Calculated properties

YAlO3 (No. 74) by HSE06 hybrid DFT → calculated bandgap energy 6.0 eV